Compound	Theory	Result
a Σ9(221) grain boundary in Mo	PET-MAD (a learned potential, grain ang: 20, relaxed ang: 15)	GB energy 2.00 J/m2; grain boundary excess volume 0.197 Å
copper sigma-11 (113) grain boundary	PET-MAD (a learned potential)	GB energy 0.344 J/m2; grain boundary excess volume 0.152 Å
variant 2 of the Ru (10$\bar{1}$5) GB	LDA (Quantum ESPRESSO, on a learned potential's structure)	GB energy 2.13 J/m2